DFT results

O3-sodium cobalt oxide in #166 by PET-OMat-S (machine-learned potential) -> V/N 9.6 Å³/atom
Li2NbSbO6 in R3, neutral Li-on-Nb antisite, 40-atom cell by PBE -> average displacement of first-nearest-neighbor atoms away from the defect site 0.110 Å, maximum atomic displacement in the host lattice 0.360 Å